Calculated properties

## ScAlBr6 (Fm-3m), on the lattice of ScGaBr6
GGA-PBEsol results
remark: doubtful
hole conductivity effective mass (directional harmonic mean): 1.011 m_e

## H5NCl2 (Imm2)
DFT-LDA results
remark: doubtful
hole conductivity effective mass (directional harmonic mean): 3.675 m_e